1. non-crystalline InGaZnO₄, In atom (bonded to 5 O; 3.73 Å from the defect) at interstitial H (charge -1; as a hydroxyl; nearest metals Zn at 2.4 Å, Ga at 2.4 Å, Zn at 2.5 Å, In at 2.7 Å and In at 2.8 Å): LAK on r2SCAN geometries (remark: such values missed their lab check, which had only other elements; a learned potential made the glass; metals trap two of the electrons, and in HSE06 such forms are almost never as stable as charge +1) ¹¹⁵In nuclear quadrupole coupling constant (C_Q) -306 MHz